First-principles data

According to r²SCAN+D3(BJ), the AlCu(100) surface (space group C2/m) (slab thickness = 7.6 Å) has a density of states within about 0.2 eV of the Fermi level of 0.415 states/eV per atom. At the r²SCAN level, gold shows a density of states within about 0.2 eV of the Fermi level of 0.263 states/eV per atom and a mean Fermi velocity of 14.47 10⁵ m/s. According to r²SCAN, the Co2NiSi6(100) surface (space group I4/mmm) (slab thickness = 5.6 Å) (remark: doubtful: the cells may differ in a second way, such as a distortion that only some of them made, so their differences needn't come from the stated change) has a density of states within about 0.2 eV of the Fermi level of 0.402 states/eV per atom. At the WC level, a (001) film of RhGe (about 10 Å thick, with As for the outermost Ge) shows a density of states within about 0.2 eV of the Fermi level of 0.535 states/eV per atom. According to r²SCAN, W3Mo2 (space group C2/m) has a density of states within about 0.2 eV of the Fermi level of 0.470 states/eV per atom. According to GGA-PBEsol, the (110) surface of NiCuSi (space group F-43m) (9.5 Å film) has a density of states within about 0.2 eV of the Fermi level of 0.473 states/eV per atom. At the r²SCAN level, tetrapalladium sulfide (space group P-42_1c) shows a density of states within about 0.2 eV of the Fermi level of 0.472 states/eV per atom. At the GGA-PBEsol level, 4H-silver shows a density of states within about 0.2 eV of the Fermi level of 0.273 states/eV per atom and a mean Fermi velocity of 13.53 10⁵ m/s. According to revPBE, the MnP-type nickel monosilicide(001) surface (space group Pnma) (slab thickness = 8.3 Å) has a density of states within about 0.2 eV of the Fermi level of 0.478 states/eV per atom. At the DFT-LDA level, the (11-20) surface of millerite (NiS) (space group R3m) (9.4 Å film) (remark: doubtful) shows a density of states within about 0.2 eV of the Fermi level of 0.453 states/eV per atom. According to r²SCAN, the ScPdZn(100) surface (space group Cmcm) (slab thickness = 8.5 Å) has a density of states within about 0.2 eV of the Fermi level of 0.671 states/eV per atom. According to GGA-PBE, the Si2CGe(11-20) surface (space group R3m) (slab thickness = 6.7 Å) (remark: doubtful) has a density of states within about 0.2 eV of the Fermi level of 0.321 states/eV per atom. According to PBE+D3, the tetragonal lanthanum dicarbide(001) surface (space group I4/mmm) (slab thickness = 13.1 Å) has a density of states within about 0.2 eV of the Fermi level of 0.348 states/eV per atom. According to DFT-LDA, GeSiC (space group C2/m) has a density of states within about 0.2 eV of the Fermi level of 0.068 states/eV per atom. At the GGA-PBE level, the VW3Si8(010) surface (space group Immm) (slab thickness = 11.8 Å) shows a density of states within about 0.2 eV of the Fermi level of 0.571 states/eV per atom. At the BLYP level, the rhombohedral bismuth(10-11) surface (space group R-3m) (slab thickness = 7.5 Å) shows a density of states within about 0.2 eV of the Fermi level of 0.177 states/eV per atom. At the WC level, the (10-10) surface of TaMoN2 (space group P-3m1) (7.5 Å film) shows a density of states within about 0.2 eV of the Fermi level of 0.418 states/eV per atom. According to DFT-LDA, the (110) surface of fluorite-type CoSi2 (space group Fm-3m) (5.6 Å film) has a density of states within about 0.2 eV of the Fermi level of 0.483 states/eV per atom. At the GGA-PBE level, a freestanding sheet of HfVS4 (space group C2/m) (1-layer) (remark: doubtful: the k-mesh, or the interpolation on it, may be too coarse) shows a density of states within about 0.2 eV of the Fermi level of 0.461 states/eV per atom. At the GGA-PBE level, the Heusler MnNi2Ge(110) surface (slab thickness = 6.2 Å) shows a density of states within about 0.2 eV of the Fermi level of 0.604 states/eV per atom, a spin polarisation near the Fermi level of -9.01 % and a largest spin moment on one atom of 3.679 μB. At the r²SCAN level, the (100) surface of Fe2CoNi (space group Imm2) (6.2 Å film) shows a density of states within about 0.2 eV of the Fermi level of 0.705 states/eV per atom, a spin polarisation near the Fermi level of -56.52 % and a largest spin moment on one atom of 3.128 μB. At the GGA-PBEsol level, Co3Ru (space group P6_3/mmc) shows a density of states within about 0.2 eV of the Fermi level of 1.366 states/eV per atom, a spin polarisation near the Fermi level of 24.55 % and a largest spin moment on one atom of 1.053 μB. At the DFT-LDA level, CoAuCuIn (space group F-43m) shows a density of states within about 0.2 eV of the Fermi level of 0.706 states/eV per atom and a mean Fermi velocity of 4.429 10⁵ m/s. According to GGA-PBE, the PtNiGeSi(010) surface (space group Pmc2_1) (slab thickness = 11.8 Å) has a density of states within about 0.2 eV of the Fermi level of 0.484 states/eV per atom.